Be1 Cr1 Fe1 O4 (No. 62) was studied in r²SCAN+U, where its total magnetic moment per atom equals 0.00 μB/atom. Ba1 Mn1 S5 Sc2 (No. 63) was studied in r2SCAN, where its total magnetic moment per atom equals 0.00 μB/atom. C1 V1 Zn1 (No. 156) was studied in r2SCAN, where its total magnetic moment per atom equals 0.00 μB/atom. Sc2Te2S (P-1) was studied in r²SCAN+rVV10, where its total magnetic moment per atom equals 0.00 μB/atom. Within r2SCAN, C2 La2 Rh3 (No. 1) is found to have a total magnetic moment per atom of 0.00 μB/atom. La2 N2 Ni1 (No. 139) was studied in r2SCAN, where its total magnetic moment per atom equals 0.00 μB/atom. Within r2SCAN, Cr1 Cu1 Fe1 Pt1 W4 (No. 2) is found to have a total magnetic moment per atom of 0.26 μB/atom. NbPd3Te3 (P21/m) was studied in r²SCAN+rVV10, where its total magnetic moment per atom equals 0.00 μB/atom. Within r2SCAN, PaZr3Re6Os2 (P3m1) is found to have a total magnetic moment per atom of 0.00 μB/atom. Within r2SCAN, Al7 Co2 Fe5 (No. 65) is found to have a total magnetic moment per atom of 0.00 μB/atom. ScSnO2 (R-3m) was studied in r2SCAN, where its total magnetic moment per atom equals 0.00 μB/atom. Within r2SCAN, Cs2 Mg1 Nb1 Te4 (No. 121) is found to have a total magnetic moment per atom of 0.00 μB/atom. Ni3BiN (Cmcm) was studied in r²SCAN+rVV10, where its total magnetic moment per atom equals 0.00 μB/atom. Li1 Mn1 Pb5 S13 Ta6 (No. 160) was studied in r2SCAN (remark: the magnetic order is undecided), where its total magnetic moment per atom equals 0.00 μB/atom. Mn1 O5 V4 (No. 166) was studied in r²SCAN+U, where its total magnetic moment per atom equals 0.00 μB/atom. Lu2 Ni1 O5 (No. 14) was studied in r²SCAN+U, where its total magnetic moment per atom equals 0.00 μB/atom. Cs2 Cu1 Ga1 I6 (No. 6) was studied in r²SCAN+rVV10, where its total magnetic moment per atom equals 0.00 μB/atom. Cs2NaBi (Cmcm) was studied in r2SCAN, where its total magnetic moment per atom equals 0.00 μB/atom. alpha-PbO2-type GeO2 was studied in HSE06, where its total magnetic moment per atom equals 0.00 μB/atom. Within r²SCAN+rVV10, Ag4 Ni1 Te4 (No. 2) is found to have a total magnetic moment per atom of 0.00 μB/atom. Within HSE06, Ag4 Cd1 F16 K2 (No. 89) is found to have a total magnetic moment per atom of 0.00 μB/atom. N7 Ta4 Ti5 (No. 166) was studied in r2SCAN, where its total magnetic moment per atom equals 0.00 μB/atom. Au1 O6 Ru2 Y1 (No. 147) was studied in r2SCAN (remark: the magnetic order is undecided), where its total magnetic moment per atom equals 0.00 μB/atom. Within r2SCAN, In2 Sn1 Ti1 (No. 189) is found to have a total magnetic moment per atom of 0.00 μB/atom.